DFT results

ZrSiO$_4$ (No. 65) by LAK (remark: doubtful: it includes the strain energy of another functional's geometry) → formation enthalpy -3.09 eV atom⁻¹ [measured: ZrSiO4 (phase not stated): formation enthalpy = -484 kcal/mol (298 K)]
TiV2RuO6 (R3) by LDA (remark: doubtful: it includes the strain energy of another functional's geometry) → formation enthalpy -2.42 eV atom⁻¹
ordered Ta$_{0.5}$Nb$_{0.5}$P (No. 44), Imm2 order with 33% unlike pairs by PET-OMat-S+D3(BJ) (machine-learned potential) → formation enthalpy -1.03 eV atom⁻¹
MgAg2SiO4 (P-3m1) by GGA-PBE → formation enthalpy -1.26 eV atom⁻¹